Calculated properties

ωB97X-D3(BJ) predicts that gaseous RuO2F (name: fluorodioxoruthenium) has a harmonic frequency ω_1 (of 6 modes, lowest first) of 145 cm⁻¹, a harmonic frequency ω_2 (of 6 modes, lowest first) of 179 cm⁻¹, a harmonic frequency ω_3 (of 6 modes, lowest first) of 321 cm⁻¹, a harmonic frequency ω_4 (of 6 modes, lowest first) of 673 cm⁻¹, a harmonic frequency ω_5 (of 6 modes, lowest first) of 986 cm⁻¹ and a harmonic frequency ω_6 (of 6 modes, lowest first) of 1094 cm⁻¹. r2SCAN on HSE06 geometries predicts that a Ga dopant on a Ti site (Ga_Ti) in rutile TiO2 (charge +1, spin 1, about Cs symmetry, nucleus: Ti with 6 O at 1.83 to 2.13 Å, 2.12 Å from the atom with the most spin) has a CQ(⁴⁷Ti) of 15.7 MHz and an integrated spin magnetization in the atom's Voronoi volume of -0.039 electrons. r2SCAN ΔSCF on r2SCAN+rVV10 geometries gives a Cl atom (bonded to 3 Ir of the surface) of the adsorbed product of the step HfCl4 → HfCl3* + Cl* on adsorbate-free Ir(111) (adsorbate coverage of 0.98 per nm²) (remark: not checked against measurements; the product may have lower forms) a chemical shift of the chlorine 2p3/2 binding energy relative to chlorine bonded to hafnium in HfCl4 vapour, corrected by adding the work function of the adsorbate-free surface of -1.83 eV, a Cl 2p3/2 BE shift, initial-state part (adsorbate-free surface WF added, reference: Cl bonded to Hf in gas-phase HfCl4) of 1.55 eV and a final-state term of ΔBE(Cl 2p3/2) vs. Cl bonded to Hf in gas-phase HfCl4, after adding the work function Φ of the adsorbate-free surface of -3.38 eV. RPBE//r2SCAN+rVV10 predicts that initially bare Pt(110), after adsorbing 4.6 Cl per nm² (0.87 nm² cell) (remark: its electronic state is in doubt; r2SCAN+rVV10 missed its lab check on level shifts; r2SCAN+rVV10's magnetism here may be an artefact) has a φ of 5.54 eV and a work function change upon surface modification of 0.42 eV. rev-vdW-DF2 predicts that CHCN/W(110) has a net Bader charge of the adsorbate of -1.91 e, a ΔWF on adsorption, 1.14 nm² per adsorbate of -0.17 eV and a highest harmonic wavenumber of the adsorbate of 2997 cm⁻¹. ωB97M-V//ωB97X-D3(BJ) gives gaseous RuO2Br (name: bromodioxoruthenium) a ΔE_relax (anion, neutral geometry → anion geometry) of -0.25 eV. HISS gives an O vacancy with two H inside, in amorphous InGaZnO (cation ratio In:Ga:Zn = 3:2:1) (8 potential electron traps sampled, Fermi level at the conduction band bottom) (remark: a learned potential made the glass; not checked against measurements) a fraction of sites with stable charge state +2 of 100 %. DFT-PBEsol predicts that zinc blende AlN co-doped with 8.33% Zn and 4.17% Ta on the cation sites (σ = 0, single SQS configuration, Al42Zn4Ta2N48) (remark: not checked against measurements) has an energy above the wurtzite phase of 75.5 meV per formula unit. r2SCAN-D4//ωB97X-D3(BJ) gives the gas-phase DEA channel C2H3F + e⁻ → CHF + CH2⁻ (parent molecule: fluoroethylene) (remark: not checked against measurements) a thermochemical threshold at 0 K of 6.24 eV. r2SCAN+rVV10 predicts that Mg-doped tetragonal (P42/nmc) Hf0.5Zr0.5O2 with Mg on 3.12% of cation sites and compensating vacancies on 1.56% of O sites (epitaxially strained to the (111) plane of the polar phase at 0% biaxial strain, in its own lowest-energy orientation, single Zr16Hf15MgO63 SQS) has a cell volume normalized per cation site of 33.20 Å³ and a mean biaxial stress (tension positive) of 0.0 GPa. a collision-limit estimate on r2SCAN-D4//PBE0-D3(BJ) predicts that the gas-phase reaction InCl2(OSiMe3) → InCl2 + OSiMe3 (remark: not checked against measurements) has a log10 of an upper bound on the high-pressure rate constant in s⁻¹ at 200 °C of -17.5, a log10 of an upper bound on the high-pressure rate constant in s⁻¹ at 300 °C of -10.9 and a log10 of an upper bound on the high-pressure rate constant in s⁻¹ at 400 °C of -6.4. scalar-relativistic r2SCAN predicts that a single gas-phase pair of neutral Ca and Zr atoms (for the lowest state found, signed by the polarity of the zirconium end) has a μ at 1.2 Å separation of 0.37 D, a μ at 1.3 Å separation of 0.13 D, a μ at 1.4 Å separation of -0.25 D, a μ at 1.5 Å separation of -0.63 D, a μ at 1.6 Å separation of -0.95 D and a μ at 1.8 Å separation of -1.30 D. PBEsol + Kubo-Greenwood gives amorphous solid Rh80P20 (melt-quench model, fixed atomic positions) (remark: the same calculation in r2SCAN missed its lab check on glasses; a learned potential made the glass) an electrical resistivity in the T → 0 limit of 96.0 μΩ cm. PBEsol on rescaled r2SCAN geometries gives the bound Cl–vacancy pair, with the vacancy on the Al site, in Ir-Al compound IrAl in Pm-3m, No. 221 (Cl with 8 Ir and 6 Al neighbors) (remark: not checked against measurements; the real crystal is probably full of vacancies, unlike this ideal one; the small cell strains the interstitial, raising its energy) an interstitial Cl–vacancy binding energy without zero-point correction (positive = attractive) of 4.28 eV and a Cl–vacancy binding energy (relative to interstitial Cl, positive for attraction, with r2SCAN ZPE correction) of 4.32 eV. rev-vdW-DF2 predicts that pseudomorphic V/Zn(0001) (remark: the same calculation in r2SCAN+rVV10 missed its lab check on wetting) has an energy change per atom on transferring metal from its unstrained bulk to monolayer 1 (negative when it wets) of 1.17 eV, a differential formation energy per atom of monolayer 2 (reference: unstrained bulk metal) of -0.05 eV, a differential formation energy per atom of monolayer 3 (reference: unstrained bulk metal) of 0.12 eV, a change in surface energy on adding the first monolayer, relative to the bulk metal of 3.13 J m⁻² and an energy per atom to bury the first monolayer beneath the top substrate layer of -0.60 eV. HSE06-D3(BJ)//r2SCAN+rVV10 predicts that the reaction [C2H3O2]* + MoO2Cl2 → Cl* + [C2H3O2]MoO2Cl at a full inhibitor layer of acetic acid (bound by AcOH + OH* → C2H3O2* + H2O; 0.7 per nm²) on methylated amorphous SiO2 as a model for SiOCH, with 2.8 Si–CH3 nm⁻² and 1.4 OH nm⁻² (slab cell with a surface area of 1.45 nm²) (remark: not checked against measurements; one patch of a glass that a learned potential made; the slab may have a lower form) has an energy change of reaction from isolated reactants to adsorbed products of -0.54 eV and a reaction energy from the separated reactants to the separated products of 0.27 eV.